DFT results

Compound	Symmetry	Theory	Remark	Result
dibarium pyrophosphate	C2/m	r²SCAN	without LO-TO splitting	highest phonon wavenumber at q = 0 (without LO–TO splitting) 1089 1/cm
BeCuAuSiSe4	I-4	SCAN	-	ΔEf -0.34 eV/atom
Ba3HfSn2O9	P-3m1	GGA-PBEsol	-	second-order elastic constant C33 282.9 GPa; second-order elastic constant C44 101.2 GPa; Hill-averaged Poisson ratio 0.243; longitudinal sound speed in the polycrystalline material 6.157 km s⁻¹; aggregate shear-wave velocity VS 3.587 km s⁻¹; Debye temperature from elastic constants 490.2 K
BGaAl3As5	Imm2	SevenNet-0 (machine-learned potential)	-	GH 31.21 GPa; isotropic Young's modulus in the Voigt–Reuss–Hill (VRH) scheme 81.07 GPa; Hill-averaged Poisson ratio 0.299; Vickers hardness HV from an empirical formula 4.713 GPa; longitudinal sound speed in the polycrystalline material 5.113 km s⁻¹; aggregate shear-wave velocity VS 2.739 km s⁻¹